Within r2SCAN meta-GGA, VB₃ (No. 12) is found to have a θD from the mean sound velocity of 1242 K.
A neutral O monovacancy (V(O)) (site 3 of 3) in Sr₂TiPbO₆ (No. 14) (40-atom supercell) was studied in r2SCAN meta-GGA, where its max. displacement of host atoms equals 0.502 Å.
Within PBE0, a neutral Ar interstitial defect (Arᵢ) in Pb₂GeBr₆ (No. 162) (27-atom supercell) is found to have a calculated largest spacing between adjacent energy levels near the Fermi level of 3.907 eV and a calculated energy gap between occupied and unoccupied states of 3.907 eV.
BaMgS₂ (No. 59) was studied in DFT (PBEsol), where its softest optical mode frequency at q = 0 (negative if unstable) equals 56.56 cm⁻¹.
As substituting for N (As(N)) (site 3 of 4) in ordered In₂.₅Ga₀.₅N₂Sb (No. 8) (dopant: As, 8.33%) was studied in r2SCAN meta-GGA, where its length of lattice vector a equals 14.57 Å, its cell parameter along the b axis equals 3.870 Å, its lattice constant c equals 9.026 Å, its average distance from the dopant site to its 4 nearest neighbors equals 2.587 Å and its atomic volume change ΔΩ/Ω0 equals 3.684 %.
beta-Mn₃Al₉Si was studied in r2SCAN meta-GGA, where its E_form equals -0.25 eV per atom.
Mn₂FeCo₂Ni₇ (No. 99) was studied in r2SCAN meta-GGA, where its density of states within about 0.4 eV of the Fermi energy equals 0.687 states/eV per atom, its degree of spin polarisation around EF equals -46.81 % and its maximum local spin moment equals 3.619 Bohr magnetons.
Within r2SCAN+D3(BJ), the (010) facet of Li₃OsO₄ (No. 12) (5.8 Å thick film) (remark: not the ground state) is found to have an E_vac − E_VBM of 4.86 eV.
A neutral Cl monovacancy (V(Cl)) in Cs₂PtCl₂Br₂ (No. 25) (28-atom supercell, elemental reference states) was studied in r2SCAN+D3(BJ)-ATM, where its formation energy E_f equals 3.10 eV.
Be substituting for Cu (Be(Cu)) in beta-PdCu (1/16 substitution) was studied in rMS-RPBEl (remark: doubtful: it includes the strain energy of another functional's geometry), where its energy of substitution equals -1.33 eV.
A neutral Pb vacancy (next to 3 S and 2 Te) in Pb6S4SeTe (Cm) (36-atom cell, from the pure elements) was studied in DFT-LDA, where its formation energy E_f equals 2.15 eV.
Ni substituting for Cr (Ni(Cr)) in A15 Cr₃Ge (1/24 substitution) was studied in MACE-MPA-0 (machine-learned potential), where its energy of substitution equals 0.46 eV.
Within r2SCAN meta-GGA, the (101) facet of Zr₄Ag (No. 87) (7.1 Å thick film) is found to have a calculated E_gap of 0.00 eV.
Within optB86b-vdW, the (001) surface of PbO2 (C2/m) (8.4 Å film) is found to have an E_vac − E_VBM of 7.71 eV.
Within r2SCAN meta-GGA, Zn substituting for Ge (Zn(Ge)) in Mg₂Co₂Ge (No. 12) (1/6 substitution) (remark: doubtful: the cell isn't fully relaxed) is found to have an energy of substitution of 0.54 eV.
The (100) facet of V₂Mo₁₃ (No. 2) (10.2 Å thick film) was studied in DFT (PBEsol), where its calculated E_gap equals 0.00 eV.
Within DFT (PBEsol), the (001) facet of Rh₄Co (No. 12) (5.6 Å thick film) is found to have a density of states within about 0.2 eV of the Fermi energy of 1.996 states/eV per atom, a degree of spin polarisation around EF of -1.39 % and a maximum local spin moment of 1.520 Bohr magnetons.
Within DFT (PBEsol), InGeGaTe₃ (No. 42) is found to have a density of states within about 0.4 eV of the Fermi energy of 0.376 states/eV per atom.
LaIrCoO₆ (No. 149) was studied in CHGNet 0.3.0 (machine-learned potential), where its average volume per atom equals 13.0 Å^3/atom.
Within HSE06 hybrid DFT, the (010) facet of CoPS (No. 14) (8.0 Å thick film) is found to have an electron affinity (EA) of 4.59 eV.
Within rev-vdW-DF2, CuAuO₂ (No. 11) is found to have a crystallographic density Dx of 9.133 g/cm³, an average distance from each atom to its closest neighbor of 1.946 Å, a length of lattice vector a of 5.936 Å, a cell parameter along the b axis of 2.961 Å, a lattice constant c of 12.22 Å and a cell angle beta (conventional cell) of 97.86 degrees.
Sc₅RhPd₄ (No. 123) was studied in SevenNet-0 (machine-learned potential), where its E_form equals -0.94 eV per atom.
Within optB88-vdW, Cl substituting for Se (Cl(Se)) in famatinite-type Cu₃AsSe₄ (1/16 substitution) is found to have a density of states within about 0.4 eV of the Fermi energy of 0.421 states/eV per atom.
The (100) facet of Ca₂MoO₅ (No. 5) (4.3 Å thick film) was studied in DFT (PBEsol), where its calculated E_gap equals 2.84 eV.